Computed values

BiMgO3 [R3] by AFQMC on cohesion (with the RPA's size correction) -> E_coh (AFQMC) 4.26 eV atom⁻¹, correlation share of E_coh 54.3 %